First-principles data

[PBEsol] hexagonal La2O3 (P-3m1), -1% uniaxial strain along [11-20]: static dielectric constant = 26; vs measured: unstrained La2O3 (hexagonal, P-3m1): static permittivity 30
[PBEsol] Ba2AuP (R3m) (remark: doubtful): static dielectric constant = 18
[PBEsol] triclinic Rb2Sb2OSe3 (P1): static dielectric constant = 17
[PBEsol] rhombohedral Na3VSSe3 (R3m): static dielectric constant = 3